DFT (r2SCAN) predicts that MnRuIr2 [P4/mmm] has a quadrupole coupling size (Ir) of 153 MHz and a highest NQR line (Ir) of 80.8 MHz. DFT (r2SCAN) gives Ni2AuZn8 [C2/m] a quadrupole coupling size (Au) of 135 MHz and a highest NQR line (Au) of 67.5 MHz. DFT (r2SCAN) gives TiTaVIr [Pmmm] a quadrupole coupling size (Ta) of 816 MHz and a highest NQR line (Ta) of 175 MHz. DFT (r2SCAN) gives TiIrGa2 [Cmcm] a quadrupole coupling size (Ir) of 286 MHz and a highest NQR line (Ir) of 146 MHz. DFT (r2SCAN) predicts that Zr3NiPtAuAl3 [P-6] has a quadrupole coupling size (Au) of 102 MHz and a highest NQR line (Au) of 51.0 MHz. r2SCAN+rVV10 gives CaAuScTe3 [Cmcm] a quadrupole coupling size (Au) of 112 MHz and a highest NQR line (Au) of 58.1 MHz. DFT (r2SCAN) gives Mg2Ag8Au [C2/m] a quadrupole coupling size (Au) of 46.7 MHz and a highest NQR line (Au) of 23.4 MHz. DFT (r2SCAN) predicts that SrIrSbO6 [P-31c] has a quadrupole coupling size (Ir) of 610 MHz and a highest NQR line (Ir) of 305 MHz. DFT (r2SCAN) predicts that Ti6ZnSb [Pm-3] has a quadrupole coupling size (Zn) of 0.865 MHz, a highest NQR line (Zn) of 0.257 MHz, a field gradient Vzz (Sb) of -0.53 ×10²¹ V/m², a field gradient's asymmetry (Sb) of 0.80, a quadrupole coupling size (Sb) of 6.92 MHz and a highest NQR line (Sb) of 1.89 MHz. DFT (r2SCAN) gives Pd2AuAl3 [P4/mmm] a quadrupole coupling size (Au) of 50.2 MHz and a highest NQR line (Au) of 25.1 MHz. DFT (r2SCAN) gives NbPd2Pt [Pmmn] a quadrupole coupling size (Pd) of 4.80 MHz, a highest NQR line (Pd) of 1.28 MHz, a field gradient Vzz (Pt) of 19.6 ×10²¹ V/m² and a field gradient's asymmetry (Pt) of 0.65. DFT (r2SCAN) gives Cs2Hg2F7 [P-1] a quadrupole coupling size (Hg) of 186 MHz and a highest NQR line (Hg) of 93.7 MHz.